reaction H2O* + O* → 2 OH* on Mo(110) precovered with 10.7 O per nm², supercell area of 1.12 nm² by r2SCAN+rVV10//rev-vdW-DF2 (remark: not checked against measurements; the layer rearranges into a lower form than its reference; the layer has a lower arrangement that the search missed) => reaction energy (each species adsorbed separately) -0.53 eV
acac-release step BHOC(CH$_3$)(CHC(CH$_3$)(O))* ⟶ acac* + BH* at the Cu(111) surface, acac: acetylacetonate by r2SCAN+rVV10//rev-vdW-DF2 (remark: not checked against measurements) => reaction energy (each species adsorbed separately) 0.65 eV
a-SiOCN (11 at.% H, Si$_{40}$O$_{40}$N$_{18}$C$_{10}$H$_{14}$ supercell), reaction Si-C + NH3 → Si-NH2 + H-C of one molecule with one Si-C bond, minimum over the sampled bonds of this type by rev-vdW-DF2 on r2SCAN+rVV10 geometries (remark: the same calculation in r2SCAN+rVV10 missed its lab check on reaction energies; the glass is a bond-switching model) => reaction energy (from the free gas and the empty glass, negative if favourable) -2.05 eV
*Mo(NH$_2$)Cl$_3$ → *Mo(HCl)(NH)Cl$_2$ on β-Mo$_2$N(001) (Mo/N termination) by optB88-vdW//rev-vdW-DF2 (remark: this method puts whole depositions too far uphill) => reaction energy (each species adsorbed separately) 2.30 eV
*SiCl$_2$(CH$_3$)$_2$ → *SiCl(CH$_3$)$_2$ + *Cl over W(110) by RPBE//rev-vdW-DF2 (remark: not checked against measurements) => reaction energy (each species adsorbed separately) -1.53 eV
amorphous Si3N4 with 4.3 NH2 and 4.3 NH per nm², carrying the product of N-H* + Ru(C6H6)(chd) → N-Ru(C6H6)(chd·H)*, reaction Ru(C6H6)(chd·H)* + H2 → RuH(C6H6)* + chd·H2, surface cell area 1.16 nm² by HSE06-D3(BJ)//r2SCAN+rVV10 (remark: not checked against measurements; its edge-sharing tetrahedra may be unusually reactive; one patch of a glass that a learned potential made; other bonds change too; the precursor's own reaction is doubtful; the slab has a lower form) => reaction energy (from the separated reactants to the adsorbed products) -0.50 eV, reaction energy (from the separated reactants to the separated products) 1.48 eV, desorption energy of the gaseous product 1.98 eV
α-cristobalite SiO2(101) with 4.9 single silanols per nm², reaction O-H* + O-AlCl2* → (O)2AlCl* + HCl (later ligand exchange; following O-H* + AlCl3 → O-AlCl2* + HCl; the grafted Al is bonded to one O and one OH of the surface), 1.63 nm² cell by r2SCAN+rVV10 (remark: not checked against measurements) => reaction energy (to the separated products) 1.48 eV, reaction energy (to the separated products, at the best site found) 1.37 eV, reaction energy (to the adsorbed products, before desorption) 1.26 eV, desorption energy of the gaseous product 0.22 eV
formation of SiH$_3$SiH$_2$* and HI* from Si$_2$H$_6$* and I* on Si-terminated MoSi$_2$(10$\bar{1}$1) (hexagonal phase) by RPBE//rev-vdW-DF2 (remark: not checked against measurements; the surface itself rearranges; a bond is so stretched that an adsorbate may be little more than its pieces) => reaction energy (each species adsorbed separately) 0.75 eV
NO* + * → N* + O* on Si-terminated TaSi$_2$(10$\bar{1}$2), with * a surface site by rev-vdW-DF2 (remark: not checked against measurements; the surface itself rearranges) => reaction energy (each species adsorbed separately) -3.31 eV
reaction H2* → 2 H* on Ru(0001) precovered with 1.3 dmpd per nm², 1.59 nm² cell, dmpd: 2,4-dimethylpentadienyl by RPBE//rev-vdW-DF2 (remark: not checked against measurements) => reaction energy (each species adsorbed separately) -0.53 eV
surface step Ti(C$_2$H$_5$)Cl$_3$* + H* → TiCl$_3$* + C$_2$H$_6$* on γ-TiAl(110) terminated by Al by r2SCAN+rVV10//rev-vdW-DF2 (remark: this method puts whole depositions too far uphill; the energy of spin polarization is rev-vdW-DF2's; the slab's lower magnetic state isn't used) => reaction energy (each species adsorbed separately) 0.34 eV
reaction Rh(CH$_2$CHCH$_2$)$_2$* + O* → Rh(CH$_2$CHCH$_2$)* + CH$_2$CHCH$_2$O* on the Rh(111) surface by RPBE//rev-vdW-DF2 (remark: this method puts whole depositions too far uphill) => reaction energy (each species adsorbed separately) 0.27 eV
Br atom transfer from adsorbed SiBrI to the Si-terminated NbSi$_2$(10$\bar{1}$2) surface, leaving SiI* by rev-vdW-DF2 (remark: not checked against measurements; a pose with a barely broken bond is lower) => reaction energy (each species adsorbed separately) -0.92 eV
clean TiN(100) surface, reaction InMe3 → C3H8In* + H* (by C-H scission, with the H going to the surface's N; InMe3 = trimethylindium), surface cell area 1.16 nm² by RPBE//r2SCAN+rVV10 (remark: not checked against measurements) => reaction energy (from the separated reactants to the adsorbed products) 1.50 eV
reaction Ni(iPr-amd)* → Ni(CH3CH(CH3)NC(CH2)NCH(CH3)CH3)* + H* on Si-terminated NiSi2(111), iPr-amd: N,N'-diisopropylacetamidinate by optB88-vdW//rev-vdW-DF2 (remark: this method puts whole depositions too far uphill) => reaction energy (each species adsorbed separately) 0.76 eV
surface reaction CH$_3$NC(CH$_3$)NC_ads → CH$_3$CNCH$_3$_ads + CN_ads at the Al/Rh-terminated (110) surface of RhAl by RPBE//rev-vdW-DF2 (remark: not checked against measurements) => reaction energy (each species adsorbed separately) 0.23 eV